First-principles data

We ran RPBE//rev-vdW-DF2 on Mo(CH2CCH2)/Mo(321) (remark: the same calculation in rev-vdW-DF2 missed its lab check) and found that its formation energy relative to Mo(s), CH4(g) and H2(g) is 3.33 eV.